crystal & space group & system & theory & e²qQ/h of ²⁷Al [MHz] & ∫(ρ↑ − ρ↓) dV over the atom's Voronoi cell [electrons] \\
\hline
alpha-Al2O3 & R-3c & Mg on Al's site next to interstitial H, charge +2, spin 1, about C1 symmetry, nucleus: Al with 6 O at 1.83 to 2.00 Å, 3.26 Å from the atom with the most spin & r2SCAN on HSE06 geometries & -2.36 & -0.008 \\